## orthorhombic Ga2Ta(151) surface (Cmcm)
r2SCAN results
work function: 4.27 eV

## MgTe2 (Pbca)
G0W0 from r2SCAN (with r2SCAN's spin-orbit coupling added) results
computed least direct gap by G0W0 with spin-orbit coupling: 2.01 eV
computed excess of the least direct gap over the band gap by G0W0 with spin-orbit coupling: 0.00 eV